Calculated properties

Crystal, Symmetry, System, Theory, Remark, Result
hexagonal Mn6Si2B, No. 189, -, r²SCAN, -, spin-spiral stabilization energy relative to the most stable collinear configuration 20.9 meV per magnetic atom
tetragonal Cs2Au2Sn, No. 139, -, r²SCAN, -, computed VBM–CBM gap 0.00 eV
rhombohedral Ta2Cr2C3, No. 166, -, r²SCAN, -, mass density 10.63 g/cm^3; signed distance to the hull of all other phases (positive above) 29 meV per atom; cohesive energy (E_coh) 6.90 eV per atom; N(E_F) 0.24 per eV per atom
trigonal YVCo3, No. 164, -, r²SCAN, the magnetic order is undecided, net magnetic moment μ 0.45 Bohr magnetons per atom
rhombohedral Nb2V3Ge, No. 166, (02-21) surface, GGA-PBEsol, -, work function φ 4.24 eV
orthorhombic Pt2Se, No. 19, NSP calculation, r²SCAN+rVV10, -, computed VBM–CBM gap 0.00 eV
trigonal Li4O, No. 164, -, r²SCAN, -, N(E_F) 0.18 per eV per atom
tetragonal Co2Ge3S8, No. 81, -, r²SCAN, -, shear modulus μ 23 GPa; Young's modulus 58 GPa
tetragonal Sc3InN4, No. 99, -, r²SCAN, -, net magnetic moment μ 0.00 Bohr magnetons per atom
monoclinic NbRuS4, No. 12, -, r²SCAN+rVV10, -, cell volume per atom 19.1 Å3/atom
rhombohedral NaMgAlIrO6, No. 146, -, r²SCAN+rVV10, -, cell volume per atom 10.0 Å3/atom
tetragonal Mn9Si7N16, No. 81, -, r²SCAN, -, formation enthalpy -0.96 eV per atom
hexagonal RbBa3Ni2Ir2O12, No. 187, -, r²SCAN, -, bulk modulus B_0 109 GPa
monoclinic BaLaO2, No. 12, -, r²SCAN, -, largest atomic magnetic moment 0.18 μ_B; saturation magnetic polarisation J_s 0.00 T; abs((N_↑ − N_↓)/(N_↑ + N_↓)) at E_F 0.00 %; energy advantage of parallel spin alignment over the best alternative arrangement -5 meV per magnetic atom
rhombohedral Ca4NiO5, No. 166, -, r²SCAN+U, -, formation enthalpy -2.84 eV per atom
Ta2NO7, P-1, -, r²SCAN+rVV10, -, computed minimum vertical gap between the valence and conduction bands 0.40 eV
monoclinic CoMnF6, No. 13, -, r²SCAN+U, -, formation enthalpy -2.45 eV per atom
orthorhombic ZrGe7, No. 63, -, r²SCAN, -, mass density 5.87 g/cm^3; signed distance to the hull of all other phases (positive above) 120 meV per atom; cohesive energy (E_coh) 4.22 eV per atom; N(E_F) 0.18 per eV per atom
monoclinic Nd2CuAlO6, No. 14, (010) surface, r²SCAN, -, surface energy per unit area 1.50 J/m2
Cu4CrTiO6, Cm, -, r²SCAN+U, -, formation enthalpy -1.66 eV per atom
monoclinic CaMn2N3, No. 13, -, r²SCAN, -, computed minimum vertical gap between the valence and conduction bands 0.64 eV
Fe2IrB2, P4/mbm, -, r²SCAN, -, cell volume per atom 9.8 Å3/atom
hexagonal ZrB3, No. 187, -, r²SCAN, -, cell volume per atom 9.6 Å3/atom
monoclinic ZnCrF4, No. 14, -, r²SCAN+U, the magnetic order is undecided, largest atomic magnetic moment 3.14 μ_B; saturation magnetic polarisation J_s 0.63 T; energy advantage of parallel spin alignment over the best alternative arrangement 0.0 meV per magnetic atom